Calculated properties

formula; symmetry; theory; absorption of a small sphere in water (400 to 700 nm) [μm²/μm³]; absorption of a small sphere in water (700 to 1350 nm) [μm²/μm³]
Ag2 Ba1 Li4; P42/mnm, tetragonal; r²SCAN; 54; 4.7
Ca2 Cu2 Sn3; Cmcm, orthorhombic; r²SCAN; 13; 7.6
Co1 Hf1 Ru1 Sc1; F-43m, cubic; r²SCAN; 11; 5.7
Al1 Co2 Fe1; P4/mmm, tetragonal; r²SCAN; 12; 6.6
C4 Ta2 V3; C2/m, monoclinic; r²SCAN; 13; 5.1
V6W5Ge; Immm; r²SCAN; 10; 3.6
Cu2GeS3; Imm2; r²SCAN; 7.7; 3.9
Ca2 Pd2 Pt1; Immm, orthorhombic; r²SCAN; 16; 6.7